Calculated properties

| Formula | Symmetry | Method | Atomic volume [Å³ per atom] |
|---|---|---|---|
| Mg2YAsO6 | R3 | rSCAN | 10.8 |